Within r²SCAN, CdAgPO4 (I-4) is found to have a mean electron effective mass of 0.42 m_e.
KNaCdTe2 (I-4m2) was studied in GGA-PBEsol (remark: without LO-TO splitting), where its highest zone-center phonon frequency equals 210 cm-1.
Mg3YZn4 (P4/mmm) was studied in r²SCAN, where its density equals 4.710 g/cm³, its mean distance to the nearest neighbour equals 2.865 Å, its lattice constant a equals 4.610 Å, its lattice constant c equals 7.021 Å and its mean distance from the Zn site to its 14 nearest neighbours equals 3.089 Å.
Mg6La4CuAg (Fmm2) was studied in GGA-PBEsol, where its volume equals 25 Å³/atom.
Sc2InN (R-3m) was studied in HISS, where its computed band gap equals 0.0 eV.
Within r²SCAN, In3Ga3Sb2P4 (Cm) is found to have a computed smallest direct gap of 0.391 eV.
Within GGA-PBEsol, HfTi2O6 (P-31m) is found to have a volume of 11 Å³/atom.
Within r²SCAN, GaO (Imm2) (-0.5% uniaxial strain along [010]) (remark: without LO-TO splitting) is found to have a highest zone-center phonon frequency of 645 cm-1.
IrSF (P3m1) (pressure: 4 GPa) was studied in PBEsol+D3(BJ)-ATM+SOC, where its lowest optical phonon at the zone centre (negative if imaginary) equals 257.3 cm⁻¹.
Within vdW-DF3-opt1, BaSrPdO2Se (I4/mmm) is found to have a density of states within about 0.4 eV of the Fermi level of 0.650 states/eV per atom.
Sr2In2O5 (P4/mmm) was studied in LDA, where its computed smallest direct gap equals 1.107 eV.
Pb2AlTaO6 (Fm-3m) was studied in GAM, where its volume equals 13 Å³/atom.
VPt5 (Cmmm) was studied in GGA-PBEsol, where its density of states within about 0.2 eV of the Fermi level equals 1.133 states/eV per atom, its spin polarisation near the Fermi level equals 19.63 %, its shear modulus (Hill average) equals 107.3 GPa, its Young's modulus (Hill average) equals 285.6 GPa, its largest spin moment on one atom equals 0.598 μB and its Poisson's ratio (Hill average) equals 0.330.
Within HSE, Sr2Pd2Ag (Immm) (+0.75% [010]/[100] shear strain) is found to have a computed band gap of 0.0 eV.
Ga2BP3 (P3m1) (under biaxial strain of -0.75% in the (0001) plane) was studied in PET-OMat-S (machine-learned potential), where its energy relative to the unstrained cell equals 1.208 meV/atom and its mean in-plane stress, positive in tension equals -1.504 GPa.
Within MACE-MPA-0 (machine-learned potential), YC8 (P6/mmm) is found to have a lowest optical phonon at the zone centre (negative if imaginary) of 124.4 cm⁻¹.